DFT results

Compound; Space group; Case; Functional; Remark; Result
Pt2ZnGa2; -; slab model of the (100) surface, about 14 Å thick (on the ordered crystal's own axes), with In for the outermost Ga; PBEsol; -; "mean NN distance 2.543 Å; thickness between the outermost atoms 13.23 Å; distance from a substituted site to the nearest host atom in the film 2.796 Å"
Be2CdZn2Se5; R3m, No. 160; -; r2SCAN0+SOC; -; "theoretical largest E_g near the Fermi energy 3.269 eV; theoretical gap between the highest occupied and lowest unoccupied levels 3.269 eV"
TiSi2-type titanium digermanide; -; (110) surface, 8.6 Å film; HSE06; -; electronic DOS in a window of about ±0.2 eV centered on the Fermi energy 0.350 states/eV per atom
Zn7S4Te3; R3m; Sb substituting for Te (site 1 of 3), 1 in 9; PBEsol; doubtful: it relaxed to a cell whose proportions differ from the given one's by over 8%; ΔE_sub 1.18 eV
Pd3Ag; P6_3/mmc, No. 194; (0001) surface, 6.9 Å film; HSE06; doubtful: it includes the strain energy of another functional's geometry; surface energy σ 1.06 J/m2
Sc6Se5S; C2/m, No. 12; (010) surface, 5.7 Å film; HSE06; -; electronic DOS in a window of about ±0.2 eV centered on the Fermi energy 0.420 states/eV per atom
YIrPtSi2; P4/nmm, No. 129; (100) surface, 6.1 Å film; r2SCAN; -; work function 4.34 eV
Sc4TiN5; I4/mmm, No. 139; -; PET-OMAD-S (machine-learned potential); -; "elastic constant C44 171.3 GPa; ν_H 0.179; aggregate compressional wave velocity V_P 9.813 km/s; transverse elastic wave velocity in the polycrystal 6.137 km/s; θ_D from elastic constants 913.3 K"
Si3C4; Imm2, No. 44; N_C (site 6 of 8), 6.25% N; r2SCAN; -; electronic DOS in a window of about ±0.4 eV centered on the Fermi energy 0.085 states/eV per atom
V3Mn4Si; R-3m, No. 166; Sn_Si, 1 in 4; r2SCAN; doubtful; "electronic DOS in a window of about ±0.4 eV centered on the Fermi energy 0.467 states/eV per atom; spin polarization near E_F -56.14 %; total spin moment per cell 4.095 μB; maximum atom-resolved spin moment 1.537 μB"
Hf2Ge; I4/mcm, No. 140; -; HSE12s; -; electronic DOS in a window of about ±0.4 eV centered on the Fermi energy 0.296 states/eV per atom
Ta2RhNi8; P-1, No. 2; -; r2SCAN; -; average volume per atom 11.9 Å³ per atom